Zn_Al defect near the interface between amorphous Al₂O₃ and the amorphous In₃GaZn₂O₈ beneath it, site in the amorphous Al₂O₃ film, 0.3 Å off interface 1, CN = 4 (O) by DFT-HSE06 (remark: one site in one model; the glass itself may hold the carrier; involves a charge at which the stack's own anions bond to each other; this method missed its lab check; includes rebonding) → total mass-weighted displacement, +1/0 6.0 amu^½ Å
monoclinic ZrO₂ (P2₁/c), Hᵢ–Y_Zr center, charge +1, spin 1/2, about C1 symmetry, nucleus: Zr with 7 O at 2.06 to 2.31 Å, 2.13 Å from the atom with the most spin by DFT-HSE06 (remark: a lower, rearranged state exists; the isotropic part lacks core polarization) → b(⁹¹Zr) (axial hf coupling, A∥ = a + 2b) 0.37 MHz
α-quartz SiO₂ (P3₂21), Sn_Si–P_Si center, μ_tot(q = 0) = 1 μB, μ_tot(q = -1) = 0 μB, q = 0 in a metastable atomic configuration by DD-r²SCAN (remark: one vibration describes it poorly; such values missed their lab check) → SHR in charge state 0, from the geometry of charge state -1 57, effective phonon energy ħΩ in charge state 0, along the 0/-1 configuration coordinate 27 meV, SHR in charge state -1, from the geometry of charge state 0 65, effective phonon energy ħΩ in charge state -1, along the 0/-1 configuration coordinate 26 meV, luminescence band width at 0 K for capture of an electron by the defect with charge 0 0.53 eV, PL FWHM (0 K, hole capture, initial charge -1) 0.53 eV
4H-SiC (P63mc), Au on Si's site, 4H polytype, charge -1, spin 1, on the hexagonal site of Si, about Cs symmetry, nucleus: C with 3 Si at 1.82 to 1.85 Å and 1 Au at 2.13 Å, 2.13 Å from the atom with the most spin by r²SCAN on HSE06 geometries (remark: the ground state is unsure; in a test radical the isotropic part was over 25% off the all-electron value) → isotropic ¹³C hyperfine coupling constant 25.9 MHz, dipolar part of the ¹³C hyperfine interaction, (A∥ − A_iso)/2 13.7 MHz